Q: What does ωB97X-D3(BJ) give for the reactant complex of the gas-phase ligand exchange RuO(CH3)2F2 + Al(CH3)3 → RuO(CH3)3F + Al(CH3)2F (singlet)?
A: The d(Ru–F) for the bond broken by the reaction is 1.98 Å, the Mayer bond order of the Ru–F bond broken in the reaction is 0.47, the d(Al–C) for the bond broken by the reaction is 1.98 Å, the Mayer bond order of the Al–C bond broken in the reaction is 0.99, the Ru-C bond distance (bond that forms during the reaction) is 3.32 Å and the Ru–C Mayer BO (bond made in the reaction) is 0.06.

Task: estimate the ωB97X-D3(BJ) result for the exit-channel complex of the protolysis RuF5(g) + HI(g) → RuF4I(g) + HF(g) (quartet state).
Answer: d(Ru–F) for the bond broken by the reaction 3.95 Å, Mayer bond order of the Ru–F bond broken in the reaction 0.00, d(H–I) for the bond broken by the reaction 3.37 Å, Mayer bond order of the H–I bond broken in the reaction 0.00, Ru-I bond distance (bond that forms during the reaction) 2.47 Å and Ru–I Mayer BO (bond made in the reaction) 1.38